## CaSiP2 (I-42d)
r2SCANh results
calculated least direct gap: 2.33 eV
density: 2.50 g/cm³
energy above competing phases: 27 meV/atom

## Br3F3Ti2 (Amm2)
DFT-HSE06 results
calculated least direct gap: 2.50 eV

## AlI7In2 (P1)
DFT-HSE06 results
calculated least direct gap: 2.91 eV

## AgLa2RbSe4 (R-3m)
DFT-r2SCAN results
calculated least direct gap: 2.56 eV